First-principles data

## K2Li2MgZnTe4 (Cm)
LAK results
remark: doubtful: it includes the strain energy of another functional's geometry
energy of mixing from KLiZnTe2 and KLiMgTe2 in the P3m1 structure: 1.536 meV/atom